Calculated properties

Task: estimate the r²SCAN + SOC + Boltzmann transport with a constant mean free path result for CaBe2Ge2-type YIr₂Si₂ (r2SCAN structure) (remark: not checked against measurements).
Answer: transverse orbital magnetoresistance ratio averaged over three axes for field times mean free path of 100 T nm 1.1 %, transverse orbital magnetoresistance ratio averaged over three axes for field times mean free path of 1000 T nm 32 %, longitudinal orbital magnetoresistance Δρ/ρ at Bℓ = 100 T nm, averaged over three axes 0.21 % and longitudinal orbital magnetoresistance Δρ/ρ at Bℓ = 1000 T nm, averaged over three axes 5.2 %

Task: estimate the r²SCAN + SOC + Boltzmann transport with a constant mean free path result for orthorhombic LaNiGa₂ in Cmmm, orthorhombic (r2SCAN structure, axes a < c < b) (remark: not checked against measurements).
Answer: transverse orbital magnetoresistance ratio averaged over three axes for field times mean free path of 100 T nm 2.1 %, transverse orbital magnetoresistance ratio averaged over three axes for field times mean free path of 1000 T nm 54 %, longitudinal orbital magnetoresistance Δρ/ρ at Bℓ = 100 T nm, averaged over three axes 1.2 % and longitudinal orbital magnetoresistance Δρ/ρ at Bℓ = 1000 T nm, averaged over three axes 26 %

Task: estimate the HSE06 + Boltzmann transport with a constant mean free path result for hexagonal LaPdAs in P6₃/mmc, hexagonal (r2SCAN structure) (remark: not checked against measurements; its Fermi surface is small, so slight doping could change this greatly).
Answer: transverse orbital magnetoresistance ratio averaged over three axes for field times mean free path of 100 T nm 2.5 %, transverse orbital magnetoresistance ratio averaged over three axes for field times mean free path of 1000 T nm 160 %, longitudinal orbital magnetoresistance Δρ/ρ at Bℓ = 100 T nm, averaged over three axes 0.055 % and longitudinal orbital magnetoresistance Δρ/ρ at Bℓ = 1000 T nm, averaged over three axes 0.95 %

Task: estimate the HSE06 + Boltzmann transport with a constant mean free path result for ThCr2Si2-type SrCo₂Si₂ (r2SCAN structure) (remark: not checked against measurements).
Answer: transverse orbital magnetoresistance ratio averaged over three axes for field times mean free path of 100 T nm 0.21 %, transverse orbital magnetoresistance ratio averaged over three axes for field times mean free path of 1000 T nm 9.3 %, longitudinal orbital magnetoresistance Δρ/ρ at Bℓ = 100 T nm, averaged over three axes 0.038 % and longitudinal orbital magnetoresistance Δρ/ρ at Bℓ = 1000 T nm, averaged over three axes 1.0 %

Task: estimate the r²SCAN + SOC + Boltzmann transport with a constant mean free path result for hexagonal Zr₅Sn₃C in P6₃/mcm, hexagonal (r2SCAN structure) (remark: not checked against measurements).
Answer: transverse orbital magnetoresistance ratio averaged over three axes for field times mean free path of 100 T nm 2.5 %, transverse orbital magnetoresistance ratio averaged over three axes for field times mean free path of 1000 T nm 57 %, longitudinal orbital magnetoresistance Δρ/ρ at Bℓ = 100 T nm, averaged over three axes 1.2 % and longitudinal orbital magnetoresistance Δρ/ρ at Bℓ = 1000 T nm, averaged over three axes 16 %

Q: What does r²SCAN + Boltzmann transport with a constant mean free path give for orthorhombic TiRuGe in Ima2, orthorhombic (r2SCAN structure, axes c < a < b) (remark: not checked against measurements)?
A: The transverse orbital magnetoresistance ratio averaged over three axes for field times mean free path of 100 T nm is 1.7 %, the transverse orbital magnetoresistance ratio averaged over three axes for field times mean free path of 1000 T nm is 41 %, the longitudinal orbital magnetoresistance Δρ/ρ at Bℓ = 100 T nm, averaged over three axes is 0.61 % and the longitudinal orbital magnetoresistance Δρ/ρ at Bℓ = 1000 T nm, averaged over three axes is 10 %.

Q: What does LAK + Boltzmann transport with a constant mean free path give for hexagonal ZrOsGe in P6̄2m, hexagonal (r2SCAN structure) (remark: not checked against measurements)?
A: The transverse orbital magnetoresistance ratio averaged over three axes for field times mean free path of 100 T nm is 1.5 %, the transverse orbital magnetoresistance ratio averaged over three axes for field times mean free path of 1000 T nm is 45 %, the longitudinal orbital magnetoresistance Δρ/ρ at Bℓ = 100 T nm, averaged over three axes is 0.56 % and the longitudinal orbital magnetoresistance Δρ/ρ at Bℓ = 1000 T nm, averaged over three axes is 11 %.

Task: estimate the r²SCAN + SOC + Boltzmann transport with a constant mean free path result for monoclinic Ca₄Pd₄Si₃ in C2/c, monoclinic (r2SCAN structure, axes b < c < a) (remark: not checked against measurements).
Answer: transverse orbital magnetoresistance ratio averaged over three axes for field times mean free path of 100 T nm 4.9 %, transverse orbital magnetoresistance ratio averaged over three axes for field times mean free path of 1000 T nm 120 %, longitudinal orbital magnetoresistance Δρ/ρ at Bℓ = 100 T nm, averaged over three axes 2.7 % and longitudinal orbital magnetoresistance Δρ/ρ at Bℓ = 1000 T nm, averaged over three axes 48 %

Task: estimate the r²SCAN + Boltzmann transport with a constant mean free path result for MgCu2-type YPt₂ (r2SCAN structure) (remark: not checked against measurements).
Answer: transverse orbital magnetoresistance ratio averaged over three axes for field times mean free path of 100 T nm 1.4 %, transverse orbital magnetoresistance ratio averaged over three axes for field times mean free path of 1000 T nm 53 %, longitudinal orbital magnetoresistance Δρ/ρ at Bℓ = 100 T nm, averaged over three axes 0.43 % and longitudinal orbital magnetoresistance Δρ/ρ at Bℓ = 1000 T nm, averaged over three axes 9.4 %

Task: estimate the HSE06 + Boltzmann transport with a constant mean free path result for orthorhombic SrNiGe₂ in Cmcm, orthorhombic (r2SCAN structure, axes c < a < b) (remark: not checked against measurements).
Answer: transverse orbital magnetoresistance ratio averaged over three axes for field times mean free path of 100 T nm 1.6 %, transverse orbital magnetoresistance ratio averaged over three axes for field times mean free path of 1000 T nm 40 %, longitudinal orbital magnetoresistance Δρ/ρ at Bℓ = 100 T nm, averaged over three axes 0.60 % and longitudinal orbital magnetoresistance Δρ/ρ at Bℓ = 1000 T nm, averaged over three axes 13 %

Task: estimate the LAK + Boltzmann transport with a constant mean free path result for hexagonal Zr₆CoAs₂ in P6̄2m, hexagonal (r2SCAN structure) (remark: not checked against measurements).
Answer: transverse orbital magnetoresistance ratio averaged over three axes for field times mean free path of 100 T nm 1.0 %, transverse orbital magnetoresistance ratio averaged over three axes for field times mean free path of 1000 T nm 36 %, longitudinal orbital magnetoresistance Δρ/ρ at Bℓ = 100 T nm, averaged over three axes 0.58 % and longitudinal orbital magnetoresistance Δρ/ρ at Bℓ = 1000 T nm, averaged over three axes 20 %

Task: estimate the PBEsol + Boltzmann transport with a constant mean free path result for tetragonal BaNi₂P₂ in I4/mmm, tetragonal (r2SCAN structure) (remark: not checked against measurements).
Answer: transverse orbital magnetoresistance ratio averaged over three axes for field times mean free path of 100 T nm 0.93 %, transverse orbital magnetoresistance ratio averaged over three axes for field times mean free path of 1000 T nm 32 %, longitudinal orbital magnetoresistance Δρ/ρ at Bℓ = 100 T nm, averaged over three axes 0.25 % and longitudinal orbital magnetoresistance Δρ/ρ at Bℓ = 1000 T nm, averaged over three axes 9.5 %

Task: estimate the r²SCAN + SOC + Boltzmann transport with a constant mean free path result for Rb2Zn5Sb4 in Cmcm (r2SCAN structure, axes b < a < c) (remark: not checked against measurements; without dispersion, so weakly bound layers or chains may lie too far apart; its Fermi surface is small, so slight doping could change this greatly; it has a gap, or nearly one, in some functional, so may be no metal).
Answer: transverse orbital magnetoresistance ratio averaged over three axes for field times mean free path of 100 T nm 4.3 %, transverse orbital magnetoresistance ratio averaged over three axes for field times mean free path of 1000 T nm 200 %, longitudinal orbital magnetoresistance Δρ/ρ at Bℓ = 100 T nm, averaged over three axes 0.23 % and longitudinal orbital magnetoresistance Δρ/ρ at Bℓ = 1000 T nm, averaged over three axes 1.7 %

Task: estimate the r²SCAN + SOC + Boltzmann transport with a constant mean free path result for AuCu3-type YIn₃ (r2SCAN structure) (remark: not checked against measurements).
Answer: transverse orbital magnetoresistance ratio averaged over three axes for field times mean free path of 100 T nm 1.6 %, transverse orbital magnetoresistance ratio averaged over three axes for field times mean free path of 1000 T nm 37 %, longitudinal orbital magnetoresistance Δρ/ρ at Bℓ = 100 T nm, averaged over three axes 1.1 % and longitudinal orbital magnetoresistance Δρ/ρ at Bℓ = 1000 T nm, averaged over three axes 22 %

Task: estimate the r²SCAN + Boltzmann transport with a constant mean free path result for hexagonal HfBe₅ in P6/mmm, hexagonal (r2SCAN structure) (remark: not checked against measurements).
Answer: transverse orbital magnetoresistance ratio averaged over three axes for field times mean free path of 100 T nm 1.6 %, transverse orbital magnetoresistance ratio averaged over three axes for field times mean free path of 1000 T nm 68 %, longitudinal orbital magnetoresistance Δρ/ρ at Bℓ = 100 T nm, averaged over three axes 0.45 % and longitudinal orbital magnetoresistance Δρ/ρ at Bℓ = 1000 T nm, averaged over three axes 6.5 %

Q: What does LAK + Boltzmann transport with a constant mean free path give for tetragonal Nb₅Pd₄As₄ in I4/m, tetragonal (r2SCAN structure) (remark: not checked against measurements)?
A: The transverse orbital magnetoresistance ratio averaged over three axes for field times mean free path of 100 T nm is 2.2 %, the transverse orbital magnetoresistance ratio averaged over three axes for field times mean free path of 1000 T nm is 63 %, the longitudinal orbital magnetoresistance Δρ/ρ at Bℓ = 100 T nm, averaged over three axes is 0.86 % and the longitudinal orbital magnetoresistance Δρ/ρ at Bℓ = 1000 T nm, averaged over three axes is 20 %.

Q: What does LAK + Boltzmann transport with a constant mean free path give for tetragonal Ba₂Bi in I4/mmm, tetragonal (r2SCAN structure) (remark: not checked against measurements; without dispersion, so weakly bound layers or chains may lie too far apart)?
A: The transverse orbital magnetoresistance ratio averaged over three axes for field times mean free path of 100 T nm is 4.9 %, the transverse orbital magnetoresistance ratio averaged over three axes for field times mean free path of 1000 T nm is 110 %, the longitudinal orbital magnetoresistance Δρ/ρ at Bℓ = 100 T nm, averaged over three axes is 2.7 % and the longitudinal orbital magnetoresistance Δρ/ρ at Bℓ = 1000 T nm, averaged over three axes is 30 %.

Task: estimate the HSE06 + Boltzmann transport with a constant mean free path result for LaRh2B2C in I4/mmm (r2SCAN structure) (remark: not checked against measurements).
Answer: transverse orbital magnetoresistance ratio averaged over three axes for field times mean free path of 100 T nm 1.1 %, transverse orbital magnetoresistance ratio averaged over three axes for field times mean free path of 1000 T nm 28 %, longitudinal orbital magnetoresistance Δρ/ρ at Bℓ = 100 T nm, averaged over three axes 0.22 % and longitudinal orbital magnetoresistance Δρ/ρ at Bℓ = 1000 T nm, averaged over three axes 7.0 %

Q: What does PBEsol + Boltzmann transport with a constant mean free path give for MoSi2-type TaNi₂ (r2SCAN structure) (remark: not checked against measurements; the lattice has imaginary phonons at 295 K in one or more functionals)?
A: The transverse orbital magnetoresistance ratio averaged over three axes for field times mean free path of 100 T nm is 0.28 %, the transverse orbital magnetoresistance ratio averaged over three axes for field times mean free path of 1000 T nm is 17 %, the longitudinal orbital magnetoresistance Δρ/ρ at Bℓ = 100 T nm, averaged over three axes is 0.15 % and the longitudinal orbital magnetoresistance Δρ/ρ at Bℓ = 1000 T nm, averaged over three axes is 8.7 %.

Task: estimate the HSE06 + Boltzmann transport with a constant mean free path result for trigonal YGaI in P3̄m1, trigonal (r2SCAN structure) (remark: not checked against measurements; without dispersion, so weakly bound layers or chains may lie too far apart; its Fermi surface is small, so slight doping could change this greatly).
Answer: transverse orbital magnetoresistance ratio averaged over three axes for field times mean free path of 100 T nm 1.8 %, transverse orbital magnetoresistance ratio averaged over three axes for field times mean free path of 1000 T nm 84 %, longitudinal orbital magnetoresistance Δρ/ρ at Bℓ = 100 T nm, averaged over three axes 0.15 % and longitudinal orbital magnetoresistance Δρ/ρ at Bℓ = 1000 T nm, averaged over three axes 2.3 %

Q: What does HSE06 + Boltzmann transport with a constant mean free path give for K6ZnBi5 in Pmmn (r2SCAN structure, axes a < c < b) (remark: not checked against measurements; without dispersion, so weakly bound layers or chains may lie too far apart; its Fermi surface is small, so slight doping could change this greatly)?
A: The transverse orbital magnetoresistance ratio averaged over three axes for field times mean free path of 100 T nm is 1.7 %, the transverse orbital magnetoresistance ratio averaged over three axes for field times mean free path of 1000 T nm is 100 %, the longitudinal orbital magnetoresistance Δρ/ρ at Bℓ = 100 T nm, averaged over three axes is 1.3 % and the longitudinal orbital magnetoresistance Δρ/ρ at Bℓ = 1000 T nm, averaged over three axes is 47 %.

Task: estimate the r²SCAN + SOC + Boltzmann transport with a constant mean free path result for Pd3Bi2Se2 in C2/m (r2SCAN structure, axes c < b < a) (remark: not checked against measurements).
Answer: transverse orbital magnetoresistance ratio averaged over three axes for field times mean free path of 100 T nm 1.2 %, transverse orbital magnetoresistance ratio averaged over three axes for field times mean free path of 1000 T nm 47 %, longitudinal orbital magnetoresistance Δρ/ρ at Bℓ = 100 T nm, averaged over three axes 0.55 % and longitudinal orbital magnetoresistance Δρ/ρ at Bℓ = 1000 T nm, averaged over three axes 12 %

Q: What does HSE06 + Boltzmann transport with a constant mean free path give for Li2AuSn2 in I41/amd (r2SCAN structure) (remark: not checked against measurements)?
A: The transverse orbital magnetoresistance ratio averaged over three axes for field times mean free path of 100 T nm is 2.6 %, the transverse orbital magnetoresistance ratio averaged over three axes for field times mean free path of 1000 T nm is 52 %, the longitudinal orbital magnetoresistance Δρ/ρ at Bℓ = 100 T nm, averaged over three axes is 1.1 % and the longitudinal orbital magnetoresistance Δρ/ρ at Bℓ = 1000 T nm, averaged over three axes is 16 %.

Task: estimate the r²SCAN + SOC + Boltzmann transport with a constant mean free path result for monoclinic La₄B₄Cl₅ in C2/m, monoclinic (r2SCAN structure, axes b < c < a) (remark: not checked against measurements).
Answer: transverse orbital magnetoresistance ratio averaged over three axes for field times mean free path of 100 T nm 1.7 %, transverse orbital magnetoresistance ratio averaged over three axes for field times mean free path of 1000 T nm 60 %, longitudinal orbital magnetoresistance Δρ/ρ at Bℓ = 100 T nm, averaged over three axes 1.2 % and longitudinal orbital magnetoresistance Δρ/ρ at Bℓ = 1000 T nm, averaged over three axes 24 %

Q: What does PBEsol + Boltzmann transport with a constant mean free path give for tetragonal dimolybdenum boride in I4/mcm, tetragonal (r2SCAN structure) (remark: not checked against measurements; the lattice has imaginary phonons at 295 K in one or more functionals)?
A: The transverse orbital magnetoresistance ratio averaged over three axes for field times mean free path of 100 T nm is 1.9 %, the transverse orbital magnetoresistance ratio averaged over three axes for field times mean free path of 1000 T nm is 44 %, the longitudinal orbital magnetoresistance Δρ/ρ at Bℓ = 100 T nm, averaged over three axes is 0.84 % and the longitudinal orbital magnetoresistance Δρ/ρ at Bℓ = 1000 T nm, averaged over three axes is 17 %.

Q: What does PBEsol + Boltzmann transport with a constant mean free path give for ullmannite (nickel antimonide sulfide) (r2SCAN structure) (remark: not checked against measurements)?
A: The transverse orbital magnetoresistance ratio averaged over three axes for field times mean free path of 100 T nm is 1.3 %, the transverse orbital magnetoresistance ratio averaged over three axes for field times mean free path of 1000 T nm is 57 %, the longitudinal orbital magnetoresistance Δρ/ρ at Bℓ = 100 T nm, averaged over three axes is 0.73 % and the longitudinal orbital magnetoresistance Δρ/ρ at Bℓ = 1000 T nm, averaged over three axes is 21 %.

Q: What does LAK + Boltzmann transport with a constant mean free path give for tetragonal BaZn₂Sn₂ in P4/nmm, tetragonal (r2SCAN structure) (remark: not checked against measurements)?
A: The transverse orbital magnetoresistance ratio averaged over three axes for field times mean free path of 100 T nm is 4.7 %, the transverse orbital magnetoresistance ratio averaged over three axes for field times mean free path of 1000 T nm is 110 %, the longitudinal orbital magnetoresistance Δρ/ρ at Bℓ = 100 T nm, averaged over three axes is 2.5 % and the longitudinal orbital magnetoresistance Δρ/ρ at Bℓ = 1000 T nm, averaged over three axes is 19 %.

Task: estimate the PBEsol + Boltzmann transport with a constant mean free path result for L21 YPd₂Sn (r2SCAN structure) (remark: not checked against measurements; the lattice has imaginary phonons at 295 K in one or more functionals).
Answer: transverse orbital magnetoresistance ratio averaged over three axes for field times mean free path of 100 T nm 1.6 %, transverse orbital magnetoresistance ratio averaged over three axes for field times mean free path of 1000 T nm 43 %, longitudinal orbital magnetoresistance Δρ/ρ at Bℓ = 100 T nm, averaged over three axes 1.2 % and longitudinal orbital magnetoresistance Δρ/ρ at Bℓ = 1000 T nm, averaged over three axes 27 %

Q: What does PBEsol + Boltzmann transport with a constant mean free path give for cubic LiPtAl₂ in Fm3̄m, cubic (r2SCAN structure) (remark: not checked against measurements)?
A: The transverse orbital magnetoresistance ratio averaged over three axes for field times mean free path of 100 T nm is 0.56 %, the transverse orbital magnetoresistance ratio averaged over three axes for field times mean free path of 1000 T nm is 19 %, the longitudinal orbital magnetoresistance Δρ/ρ at Bℓ = 100 T nm, averaged over three axes is 0.46 % and the longitudinal orbital magnetoresistance Δρ/ρ at Bℓ = 1000 T nm, averaged over three axes is 16 %.

Task: estimate the HSE06 + Boltzmann transport with a constant mean free path result for monoclinic Rh₂Ga₉ in Pc, monoclinic (r2SCAN structure, axes b < a < c) (remark: not checked against measurements).
Answer: transverse orbital magnetoresistance ratio averaged over three axes for field times mean free path of 100 T nm 3.0 %, transverse orbital magnetoresistance ratio averaged over three axes for field times mean free path of 1000 T nm 65 %, longitudinal orbital magnetoresistance Δρ/ρ at Bℓ = 100 T nm, averaged over three axes 1.3 % and longitudinal orbital magnetoresistance Δρ/ρ at Bℓ = 1000 T nm, averaged over three axes 24 %

Task: estimate the PBEsol + Boltzmann transport with a constant mean free path result for tetragonal MgGa in I4₁/a, tetragonal (r2SCAN structure) (remark: not checked against measurements).
Answer: transverse orbital magnetoresistance ratio averaged over three axes for field times mean free path of 100 T nm 4.1 %, transverse orbital magnetoresistance ratio averaged over three axes for field times mean free path of 1000 T nm 69 %, longitudinal orbital magnetoresistance Δρ/ρ at Bℓ = 100 T nm, averaged over three axes 2.6 % and longitudinal orbital magnetoresistance Δρ/ρ at Bℓ = 1000 T nm, averaged over three axes 33 %

Task: estimate the LAK + Boltzmann transport with a constant mean free path result for tetragonal BaCu₂Sb₂ in P4/nmm, tetragonal (r2SCAN structure) (remark: not checked against measurements).
Answer: transverse orbital magnetoresistance ratio averaged over three axes for field times mean free path of 100 T nm 3.3 %, transverse orbital magnetoresistance ratio averaged over three axes for field times mean free path of 1000 T nm 85 %, longitudinal orbital magnetoresistance Δρ/ρ at Bℓ = 100 T nm, averaged over three axes 0.64 % and longitudinal orbital magnetoresistance Δρ/ρ at Bℓ = 1000 T nm, averaged over three axes 9.0 %